Q: What does HSE06 ΔSCF on r²SCAN geometries give for a metal with a share of the trapped electrons at interstitial H (charge -1; with two electrons trapped on metals) in amorphous In-Ga-Zn oxide (In:Ga:Zn = 2:1:3) (remark: not checked against measurements; a learned potential made the glass; without the cell's charged background, about 0.2 eV higher per unit of positive charge; some sites may ionize in a larger cell; most sites include a lasting rearrangement of the glass; most sites are probably less stable than at charge +1)?
A: The Ga 2p binding energy minus its mean value in the defect-free film (averaged over 5 Ga sites) is -0.44 eV, the min. ΔBE(Ga 2p) (5 Ga sites, vs. mean Ga BE of the defect-free film) is -0.82 eV and the highest Ga 2p core-level shift among 5 Ga sites, relative to the mean Ga 2p binding energy of the defect-free film is -0.25 eV.